{"formula": "GeSb2Se2Te2", "sg": "#166", "xc": "GGA-PBEsol", "a [Å]": 4.103, "unit-cell edge length c [Å]": 37.91}
{"formula": "(1 1 0)-oriented WNi surface", "sg": "#123", "case": "film 11.2 angstroms in thickness", "xc": "WC", "remark": "doubtful: it includes the strain energy of another functional's geometry", "E_surf [J m⁻²]": 3.02}
{"formula": "LiMgAs", "sg": "F-43m", "case": "(110) surface, 11.0 Å film", "xc": "r2SCAN meta-GGA", "mean nearest-neighbour distance [Å]": 2.617, "extent of the slab's atomic coordinates along the surface normal [Å]": 8.874, "minimum interatomic distance [Å]": 2.556}
{"formula": "beta-quartz GeO2", "xc": "PBE+D3", "remark": "doubtful: it includes the strain energy of another functional's geometry", "ΔH_f [eV per atom]": -1.56, "measured": "GeO2 (hexagonal, P3121): formation enthalpy -551 kJ/mol (298 K)"}